[LAK on r2SCAN geometries] non-crystalline In-Ga oxide of metal composition In:Ga = 1:1, O atom (bonded to 2 In and 1 Ga; 2.63 Å from the defect) at an O vacancy holding one H (charge -1; as H on metal; the missing O was bonded to 3 In and 1 Ga; nearest metals Ga at 1.7 Å, In at 1.8 Å, In at 2.5 Å, Ga at 3.6 Å and Ga at 3.7 Å) (remark: such values missed their lab check; a learned potential made the glass; metals trap two of the electrons, and in HSE06 such forms are almost never as stable as charge +1): ¹⁷O C_Q = 5.19 MHz
[LAK on r2SCAN geometries] melt-quenched amorphous InGaZnO₄ (quench rate 270 K/ps), Ga atom (bonded to 4 O; 3.16 Å from the defect) at an O vacancy holding one H (charge +1; as H on metal; the missing O was bonded to 2 In and 1 Ga; nearest metals Ga at 1.9 Å, In at 2.3 Å, In at 2.6 Å, Zn at 2.8 Å and In at 3.1 Å) (remark: such values missed their lab check; a learned potential made the glass): ⁷¹Ga NMR quadrupolar coupling parameter C_Q = 17.2 MHz
[r2SCAN] interstitial F in a stack of orthorhombic Hf0.5Zr0.5O2 between TiN(111) electrodes with 5.6 more O per nm², 2.1 Å from the electrode's outer plane at interface 2, 6.3×10¹³ per cm² (remark: one site in one model): Bader electrons gained by the electrode from the defect = -0.30, d_min of the F atom (bond to Ti) = 2.12 angstrom, qB(F), the net Bader charge = -0.79 e
[ωB97X-D3(BJ)] gaseous ZnH(SiMe3)⁺, doublet, cation of: hydrido(trimethylsilyl)zinc: center–ligand internuclear distance R(Zn–H) = 1.547 angstrom, distance between the zinc and silicon atoms = 2.611 angstrom, H–Zn–Si angle = 180 °
[RPBE] diffusion of the Si vacancy along the coincidence interface of tetragonal WSi2(110) with Ti-terminated TiN(111), matched at 4:9 surface cells, rotated by 0.2°, TiN strained by 1.2% and 0.4% (remark: the same calculation in r2SCAN missed its lab check; an idealized interface): migration activation energy Ea,m parallel to [1̄11] = 1.62 eV, in-plane migration barrier perpendicular to [1̄11] = 1.62 eV, minimum migration barrier over directions, relative to the bulk value = 1.00 eV, migration barrier in the easiest direction minus the bulk's, plus the segregation energy = 0.07 eV
[r2SCAN+rVV10//rev-vdW-DF2] Rh(hfac)(CO) adsorbed on Rh(211), hfac: hexafluoroacetylacetonate (remark: the same calculation in rev-vdW-DF2 missed its lab check; the slab's lower magnetic state isn't used): formation energy with Rh(s), CH₄(g), H₂O(g), HF(g) and H₂(g) as reference species = 9.58 eV
[transition-state theory on optB88-vdW//r2SCAN+rVV10] non-crystalline TiO₂ with 4.1 surface OH groups per square nanometer, reaction O-H* + TiCl4 → O-TiCl3* + HCl, 1.46 nm² cell, gas at 10 Pa (remark: r2SCAN+rVV10 missed its lab check on sticking probabilities; a higher saddle may lie on the way; one patch of a glass that a learned potential made; the adsorbed molecule has a nearly broken bond): common logarithm of the net per-site reaction rate in s⁻¹ at 150 °C, competition from other reactions ignored = 4.3, common logarithm of the net per-site reaction rate in s⁻¹ at 250 °C, competition from other reactions ignored = 4.2, common logarithm of the net per-site reaction rate in s⁻¹ at 350 °C, competition from other reactions ignored = 4.2, common logarithm of the net per-site reaction rate in s⁻¹ at 450 °C, competition from other reactions ignored = 4.2
[one-shot HSE06 on r2SCAN+rVV10 orbitals and geometries] a free-standing (110) film of 6 cation layers cut from tetragonal (P42/nmc) HfO2, indexed on a 3.6 × 3.6 × 5.2 Å cell, with 2 HCl taken up on each face per 26 Å² cell (remark: not checked against measurements; it may have no barrier to the lower form; sensitive to the arrangement of H; only metastable; the k-mesh can miss a band edge): depth of the bulk conduction band minimum below the mean vacuum level of the two faces = 3.27 eV
[r2SCAN+rVV10 with HSE06 band edges] rhombohedral bismuth telluride, substitutional arsenic on the bismuth site (remark: this method missed its lab check): only stable charge state = 0.00 e
[scalar-relativistic LDA] an isolated pair of neutral He and Zn atoms, lowest electronic state found, relative to the separate atoms (remark: not checked against measurements): interaction energy at a separation of 0.6 Å = 78.67 eV, interaction energy at a separation of 0.7 Å = 47.86 eV, interaction energy at a separation of 0.8 Å = 29.50 eV, interaction energy at a separation of 0.9 Å = 18.46 eV, interaction energy at a separation of 1 Å = 11.81 eV, interaction energy at a separation of 1.1 Å = 7.774 eV
[ωB97M-V//PBE0-D3(BJ)] the gas-phase reaction [GaCl2(NEtMe)]2 → 2 GaCl2(NEtMe) (remark: not checked against measurements): ΔH_diss at 298 K = 244.0 kJ mol⁻¹, Gibbs free energy of reaction at 298 K and 1 bar = 172 kJ mol⁻¹, Gibbs free energy of reaction at 500 K and 1 bar = 124 kJ mol⁻¹, Gibbs free energy of reaction at 700 K and 1 bar = 77 kJ mol⁻¹
[r2SCAN+rVV10] a shorted capacitor of tetragonal (P4mm) PbTiO3 (001) between Pt(001) electrodes, 17 cation planes thick, ending in PbO, at -1% biaxial strain, fcc Pt strained to fit the film, abrupt single-domain model (remark: not checked against measurements): film-center-to-bulk ratio of out-of-plane polarization = 96 %
[r2SCAN + Boltzmann transport with a constant mean free path] Zr₂NiP₂ (P6₃/mmc, no. 194), r2SCAN structure (remark: this method missed its lab check): apparent carrier density 1/(e·abs(⟨RH⟩)) at 295 K = 0.470 ×10²² cm⁻³, Hall-effect mobility at 295 K per nm of carrier mean free path = 3.02 cm²/(V s)
[r2SCAN+rVV10] pristine MgO(100), N atom (in H9NSi3; bonded to 3 Si, and to Mg of the surface) of reacted trisilylamine (rearranged), coverage 0.71 per nm² (remark: other products may be lower): shortest N-Si bond distance = 1.70 angstrom, longest N–Si bond = 1.97 angstrom, nitrogen–magnesium bond distance to the surface = 2.15 angstrom, z coordinate relative to the highest non-hydrogen atom of the slab without adsorbate = 2.1 angstrom
[ωB97M-V//ωB97X-D3(BJ)] the gas-phase dissociation AlMe2(OPh)⁺ → AlMe(OPh) + CH3⁺ (remark: not checked against measurements): ΔE of dissociation at 0 K = 5.62 eV
[harmonic transition-state theory on RPBE//rev-vdW-DF2] splitting of C₂H₅* into co-products CH₃* and CH₂* on the (101̄1) face of ruthenium: log10(kf/s⁻¹) at 200 °C = 3.4, log10(kf/s⁻¹) at 300 °C = 5.1, log10(kf/s⁻¹) at 400 °C = 6.4, log10(k_rev/s⁻¹) at 300 °C, per site at unit coverages = 1.2
[ωB97M-V/SMD//B3LYP-D4] the aqueous cleavage of the Ge-O bond of Ge(OH)3-OSi(OH)3 (a cluster model of SiGe's oxide) by H3PO4, 3 further explicit waters, etchant at 1 mol/L, associative path (remark: this method missed its lab check): electronic energy of the post-reaction complex with respect to the separated reactants = -63.8 kJ mol⁻¹
[LDA] rutile TiO2, (111) film clamped to the lattice of WO2, space group C2/c, the ideal rutile cell's axes a ≤ b (remark: the same calculation in PBEsol on the r2SCAN+rVV10 structure missed its lab check): high-frequency dielectric constant along a = 6.35, high-frequency dielectric constant along b = 6.35, ε∞ (E ∥ c) = 8.18
[r2SCAN] amorphous InGaZnO_x (In/Ga/Zn molar ratio 3/1/1), O atom (bonded to 3 In and 1 Zn; 2.90 Å from the defect) at an O vacancy holding one H (charge +1; as H on metal; the missing O was bonded to 3 In and 1 Ga; nearest metals Ga at 1.7 Å, In at 2.3 Å, In at 2.6 Å, In at 2.7 Å and In at 3.3 Å) (remark: not checked against measurements; a learned potential made the glass; without the cell's charged background, about 0.2 eV higher per unit of positive charge; with the core hole its sign may differ): O 1s binding energy shift without final-state effects, relative to the O average in the defect-free film = 0.11 eV, O 1s BE shift (initial state only, same atom, defective minus pristine) = 0.10 eV
[r2SCAN-D4/SMD//B3LYP-D4] the aqueous cleavage of the In-O bond of In(OH)2(H2O)-OSi(OH)3 (a cluster model of a silicate of In) by acid hydrolysis with H3O⁺, 3 further explicit waters, etchant at 1 mol/L, hydrolysis (remark: this method missed its lab check; the change with temperature is unreliable; the metal has fewer neighbors than in many solids, so may react far more easily than its film; the metal may hold too few waters; ωB97M-V's barriers on metals are below measured ones; forms with a further bridge, which can be much lower, were left out): lg(k/s⁻¹) per bond from Eyring theory at 80 °C and c(etchant) = 1 mol/L = 6.8, lg(k/s⁻¹) per bond from Eyring theory at 160 °C and c(etchant) = 1 mol/L = 7.8
[ωB97M-V/C-PCM//B3LYP-D4 with no outer waters] substitution of C₆H₄N₃⁻ for H₂O in aqueous [Ru(H₂O)₆]³⁺ to form [Ru(C₆H₅N₃)(OH)(H₂O)₄]²⁺, ligand, in any protonation state: benzotriazole (remark: the same calculation in ωB97M-V/SMD missed its lab check): log10 K_assoc at T = 25 °C = 35.4
[r2SCAN] vacant O site near the interface of orthorhombic-phase Hf₀.₅Zr₀.₅O₂(100) on amorphous SiO₂, 5.7 Å into the orthorhombic Hf0.5Zr0.5O2 from interface 2, at a site bonded to 2 Hf + 1 Zr (remark: one site in one model; a metastable level in HSE06; the defect moves or rebonds away from this site; a nearby site is lower; a lower state of another sort isn't counted; the same calculation in HSE06 missed its lab check): ε(+2/+1) − E_VBM (orthorhombic Hf₀.₅Zr₀.₅O₂) = 4.40 eV
[optB88-vdW//r2SCAN+rVV10] amorphous SiO₂ with a methylated surface, used as a model of SiOCH, having 2.8 Si-CH₃ and 1.4 OH per square nanometer, reaction [C4H10O3P]* + Ru(chd)(CO)3 → [C4H10O3P]Ru(chd)(CO)2* + CO (Ru(chd)(CO)3 = tricarbonyl(1,3-cyclohexadiene)ruthenium) at a full inhibitor layer of butylphosphonic acid (bound by BuPO3H2 + OH* → PC4H10O3* + H2O; 0.7 per nm²), 1.45 nm² cell (remark: not checked against measurements; one patch of a glass that a learned potential made; the slab may have a lower form): adsorbed-product state energy with respect to the isolated reactants = 0.56 eV, ΔEr for non-interacting reactants going to non-interacting products = 0.81 eV
[r2SCAN on r2SCAN+rVV10 geometries] NH₂/NH-terminated β-Si₃N₄(0001) with 6.0 NH₂ nm⁻² and 6.0 NH nm⁻², surface N atom (bonded to 2 Si, and to Al of the adsorbate; 1.4 Å below the adsorbate-free surface's top heavy atom) beside the adsorbed product of the step N-H* + AlEt3 → N-AlEt2* + C2H6, coverage 0.67 per nm² (remark: the product may have lower forms): N Bader charge (ground state) = -2.32 e, Bader charge of N with the core hole (hole charge included) = -1.72 e